Simulation summary

Formula & Space group & System & Theory & Result & observed \\
\hline
Li$_3$N & No. 191 & biaxial ε$_∥$ = -2.4%, (0001) plane & DFT-PBEsol & lowest zone-centre optic mode frequency (negative when imaginary) -137.4 cm^-1; average electronic part of the relative permittivity 6.002; zero-frequency electronic refractive index (directional average) 2.450 & unstrained Li3N (P6/mmm): refractive index = 2.12 (at 589 nm) \\
Y2RuZnC & P4/mmm & - & hybrid DFT (HSE06) & lowest zone-centre optic mode frequency (negative when imaginary) 48.84 cm^-1 & - \\
Sr2NiCuP2 & P-6m2 & - & PET-OMat-S (machine-learned potential) & lowest zone-centre optic mode frequency (negative when imaginary) 92.33 cm^-1 & - \\
Ca$_2$Pb$_4$Se$_3$S$_3$ & No. 10 & - & DFT (r2SCAN) & lowest zone-centre optic mode frequency (negative when imaginary) 18.88 cm^-1; average electronic part of the relative permittivity 9.029; zero-frequency electronic refractive index (directional average) 3.005 & - \\